Simulation summary

Compound; Symmetry; Case; Theory; Remark; Result
orthorhombic Nb2Co3Cu (010) surface; No. 40; film 12.3 angstroms in thickness; HSE06; -; "density of states within about 0.2 eV of the Fermi level 0.442 states/eV per atom; spin polarisation near the Fermi level 7.22 %; largest spin moment on one atom 2.163 μB"
tetragonal Fr2WOCl5 (100) surface; No. 107; film 10.7 angstroms in thickness; HSE06; doubtful: it includes the strain energy of another functional's geometry; surface energy 0.1 J/m2
monoclinic Y3Ir7Ni2; No. 12; neutral yttrium vacancy (20-fold site), 36-atom supercell, referenced to the pure elements; HSE06; doubtful: it includes the strain energy of another functional's geometry; formation energy 5.9 eV
triclinic Sn3AsTe2; No. 2; chlorine on the tellurium site, 1 of 12 replaced; r²SCAN; doubtful: it includes the strain energy of another functional's geometry; substitution energy -0.9 eV
hexagonal Ni2Mo3O8; No. 186; gallium on the nickel site (4-fold site), 1 of 4 replaced; mBEEF; doubtful: the moment doesn't fit the electron count, so bands are partly filled on this k-mesh; "net spin moment of the cell 6.529 μB; largest spin moment on one atom 1.664 μB"
tetragonal Hf4FeZn3; No. 123; neutral hafnium vacancy (14-fold site), periodic cell with 32 atoms; r²SCAN; -; "density of states within about 0.4 eV of the Fermi level 0.595 states/eV per atom; spin polarisation near the Fermi level -2.20 %; largest spin moment on one atom 1.330 μB"
rhombohedral Cd3Zn2S2Te3 (11-20) surface; No. 160; film 8.5 angstroms in thickness; PET-MAD-S 1.6+D3(BJ) (machine-learned potential); -; surface energy 0.3 J/m2
Ba3Pd4Au4; I-42m; neutral Ba vacancy, 33-atom cell; r²SCAN; -; density of states within about 0.4 eV of the Fermi level 0.434 states/eV per atom
trigonal La2Au3Zn6; No. 157; neutral gold-on-lanthanum antisite, 33-atom supercell, referenced to the pure elements; r²SCAN+D4; doubtful; formation energy 2.5 eV
orthorhombic Mg5SSe4; No. 71; -; PBEsol; doubtful; mean electron effective mass 0.29 m_e
orthorhombic PdIn2 (010) surface; No. 70; film 4.9 angstroms in thickness; HSE06; -; work function 4.1 eV
W3Te4; R-3; -; PBEsol; -; "shear modulus (Hill average) 19.03 GPa; Young's modulus (Hill average) 49.90 GPa; elastic constant C11 74.33 GPa; elastic constant C12 26.89 GPa; elastic constant C13 32.86 GPa; elastic constant C33 62.28 GPa"
monoclinic BaSr3Mg2Si4O14; No. 8; -; PBEsol; -; mean electron effective mass 0.44 m_e
monoclinic BaCuCoF6 (100) surface; No. 5; film 8.4 angstroms in thickness; HSE06; doubtful; ionization energy 7.2 eV
trigonal WTi2SiC4 (11-20) surface; No. 156; film 6.5 angstroms in thickness; SOGGA; -; ionization energy 3.9 eV
Ca3Ni2Ga3; C2/m; (010) surface, 4.1 Å film; r²SCAN; -; "mean distance to the nearest neighbour 2.599 Å; distance between the film's outermost nuclei 3.417 Å; shortest distance between two atoms 2.341 Å"
hexagonal Nb2MoVS8; No. 187; -; TASK; -; "density of states within about 0.4 eV of the Fermi level 0.200 states/eV per atom; spin polarisation near the Fermi level -43.36 %; largest spin moment on one atom 1.295 μB"
SnSb4Te7; P-3m1; -; r²SCAN+rVV10; -; "calculated widest gap near the Fermi level 0.276 eV; calculated gap between filled and empty levels 0.276 eV"
VRh5; Amm2; -; HSE06; -; calculated band gap 0.0 eV
L12 Fe3Pt; -; -; r²SCAN+rVV10; doubtful: it includes the strain energy of another functional's geometry; formation energy -0.1 eV/atom
WMo3C4; Pmn21; -; r²SCAN; -; formation energy -0.2 eV/atom
orthorhombic Zr2Cu3AgSi4; No. 21; -; PET-OMAD-S (machine-learned potential); -; formation energy -0.5 eV/atom
Nb3VTe8; -; sheet; LDA; not the ground state; work function 4.9 eV
monoclinic Ag2SnSe2Te; No. 8; phosphorus on the tellurium site, 1 of 6 replaced; HSE06; doubtful: it includes the strain energy of another functional's geometry; substitution energy 1.3 eV
tetragonal Ta4V4Fe3Co; No. 125; -; PBEsol; -; calculated band gap 0.0 eV
2H-Si; -; tellurium at a substitutional site, 1 of 72 replaced; vdW-DF2; doubtful: it includes the strain energy of another functional's geometry; substitution energy 2.5 eV
orthorhombic Ca6Zn5Ga (010) surface; No. 65; film 22.9 angstroms in thickness; r²SCAN+SOC; -; density of states within about 0.2 eV of the Fermi level 0.631 states/eV per atom
Ba5Bi2O2; P4/mmm; As substituting for Bi (12-fold site), 1 in 8; HSE06; doubtful: it includes the strain energy of another functional's geometry; substitution energy 0.2 eV
tetragonal Ti8Zn (100) surface; No. 139; film 8.6 angstroms in thickness; PET-OMat-S (machine-learned potential); -; surface energy 1.9 J/m2
MgCuAs; P63mc; (10-10) surface, 7.1 Å film; vdW-DF; doubtful: it includes the strain energy of another functional's geometry; surface energy 0.9 J/m2
Nb8Ge; Fmmm; -; HSE06; doubtful: it includes the strain energy of another functional's geometry; formation energy -0.1 eV/atom
trigonal Mg2HgZn5S8; No. 156; phosphorus on the sulfur site (site 3 of 8), 1 of 24 replaced; PBEsol+D3; doubtful; "net spin moment of the cell 0.221 μB; largest spin moment on one atom 0.087 μB"